First-principles data

| compound | symmetry | functional | remark | result |
|---|---|---|---|---|
| HoAs(100) [Fm-3m] contact to As2S3(010) [P2_1/c] | - | r²SCAN+rVV10 with HSE06 band edges | this method failed a lab check: a barrier's change between two metals on one substrate; 4f levels left out | electron barrier 0.676 eV; hole barrier 2.03 eV |
| PbTiO3(100) [P4mm]/Cu3NbSe4(100) [P-43m] stack | - | r²SCAN+rVV10 | - | shortest distance across 1.85 Å |
| TiN(100) [Fm-3m]/SrIn2P2(0001) [P6_3/mmc] stack | - | r²SCAN+rVV10 | - | shortest distance across 2.50 Å; interface dipole -1.56 eV |
| Ge(110) [Fd-3m]/BaAu2P4(001) [Fddd] stack | - | r²SCAN+rVV10 | - | shortest distance across 2.35 Å |
| I4/mmm NbPd3(112) on P63mc AlN(11-20) | - | r²SCAN+rVV10 | this method failed a lab check: work of separation | work of separation 2.93 J/m² |
| GeSb2Te4(0001) [R-3m]/MnS(100) [Fm-3m] stack | - | r²SCAN+rVV10 | - | work of separation 0.405 J/m²; shortest distance across 3.27 Å; interface dipole -0.212 eV |
| ZrGe | Pnma | r²SCAN | - | magnetic moment 0.0 μB per atom |
| AlRh5Mg2B2 | No. 127 | r²SCAN | - | work of adhesion to Cu(111) by r2SCAN 2.70 J/m²; wetting ratio with Cu(111) by r2SCAN 0.86 |
| AlxGa1−xAs (x = 0.6875)/Al0.625Ga0.375As0.6875P0.3125 interface, strained to AlP (001) | - | HSE06 + spin-orbit coupling | - | electron barrier from the first layer into the second -0.0222 eV; hole barrier from the first layer into the second 0.150 eV; computed first layer's gap 1.65 eV; computed second layer's gap 1.77 eV |
| InP(110) [F-43m] on an As2Se3(010) [P2_1/c] substrate | - | r²SCAN+rVV10 with HSE06 band edges | - | valence offset (film less substrate) 0.251 eV; conduction offset (film less substrate) -0.332 eV |
| AgScO2(01-12) [R-3m] on a ScAlN2(010) [Pmc2_1] [wurtzite (10-10)] substrate, coincidence cell 2 | - | r²SCAN+rVV10 with HSE06 band edges | - | valence offset (film less substrate) -0.901 eV; conduction offset (film less substrate) -1.59 eV |
| WSe2(0001) [P6_3/mmc]/PbS(100) [Fm-3m] stack | - | r²SCAN+rVV10 | - | work of separation 0.402 J/m²; shortest distance across 3.60 Å; interface dipole 0.0688 eV |
| Mg(0001) [P6_3/mmc]/SiC2N4(100) [Pn-3m] stack, coincidence cell 3 | - | r²SCAN+rVV10 | - | shortest distance across 2.12 Å |
| ZrSiO4(110) [I4_1/amd]/TlAgTe(001) [Pnma] stack | - | r²SCAN+rVV10 | - | work of separation 0.381 J/m²; shortest distance across 2.45 Å; interface dipole 0.676 eV |
| Co2Si(100) [Pnma] contact to YOF(01-12) [R-3m] | - | r²SCAN+rVV10 with HSE06 band edges | this method failed a lab check: a barrier's change between two metals on one substrate | electron barrier 2.63 eV; hole barrier 4.03 eV |
| YGa2(10-11) [P6/mmm]/MgGeAs2(110) [I-42d] stack | - | r²SCAN+rVV10 | - | shortest distance across 2.45 Å; interface dipole -0.158 eV |
| BaO(100) [Fm-3m]/K2PdCl4(111) [P4/mmm] stack | - | r²SCAN+rVV10 | - | work of separation 0.244 J/m²; shortest distance across 3.10 Å; interface dipole -1.28 eV |
| CaZn2As2(10-11) [P-3m1]/Ba2Bi2O5(100) [P2_1/c] stack | - | r²SCAN+rVV10 | - | work of separation 0.681 J/m²; shortest distance across 2.22 Å; interface dipole 0.542 eV |
| VTc(111) [Pm-3m]/Ru(0001) [P6_3/mmc] stack | - | r²SCAN+rVV10 | - | work of separation 5.07 J/m²; shortest distance across 2.28 Å; contact potential -1.17 eV |
| Mo(110) [Im-3m] contact to LaGaO3(001) [Pnma] | - | r²SCAN+rVV10 with HSE06 band edges | this method failed a lab check: a barrier's change between two metals on one substrate | electron barrier 1.60 eV; hole barrier 3.90 eV |
| TiSi2(001) [Cmcm]/BaAl2Te4(100) [P4/nbm] stack | - | r²SCAN+rVV10 | - | shortest distance across 2.85 Å; interface dipole 0.372 eV |
| Rh(111)/BaO(001) interface | - | r²SCAN+rVV10 with HSE06 band edges | - | electron barrier 1.77 eV |
| vertical YOI/ZrNCl heterostructure of monolayers | - | r²SCAN+rVV10 | - | binding energy 11.3 meV/Å²; spacing 3.58 Å; interface dipole 0.0439 eV |
| Zn0.6875Cd0.3125Se/Zn0.5625Mg0.4375S0.8125Se0.1875 on Zn0.875Cd0.125Se(001) | - | HSE06 + spin-orbit coupling | - | electron barrier from the first layer into the second 0.616 eV; hole barrier from the first layer into the second 0.787 eV; computed first layer's gap 1.90 eV; computed second layer's gap 3.30 eV |
| LiGa(110) [Fd-3m]/Li(110) [Im-3m] stack, coincidence cell 2 | - | r²SCAN+rVV10 | - | work of separation 1.37 J/m²; shortest distance across 2.67 Å; contact potential 0.813 eV |
| TiN(100) [Fm-3m]/RbAu(100) [Pm-3m] stack, coincidence cell 3 | - | r²SCAN+rVV10 | - | shortest distance across 2.71 Å; interface dipole -1.32 eV |
| HfSc5C4 | No. 12 | r²SCAN | - | formation energy -0.7 eV per atom |
| Ag(111) [Fm-3m]/YB12(111) [Fm-3m] stack | - | r²SCAN+rVV10 | - | shortest distance across 2.28 Å |
| ScAl3(111) [Pm-3m]/Al(111) [Fm-3m] stack | - | r²SCAN+rVV10 | - | work of separation 2.03 J/m²; shortest distance across 2.63 Å; contact potential 0.232 eV |
| BaCu2O2(001) [I4_1/amd] on a Ge(100) [Fd-3m] substrate | - | r²SCAN+rVV10 with HSE06 band edges | - | valence offset (film less substrate) -1.70 eV; conduction offset (film less substrate) 0.218 eV |
| La2O2Se(0001) [P-3m1] on a CaO(100) [Fm-3m] substrate | - | r²SCAN+rVV10 with HSE06 band edges | - | valence offset (film less substrate) 1.00 eV; conduction offset (film less substrate) -1.05 eV |
| Al2O3(100) [C2/m]/Si(110) [Fd-3m] stack | - | r²SCAN+rVV10 | - | work of separation 0.318 J/m²; shortest distance across 2.99 Å; interface dipole 0.188 eV |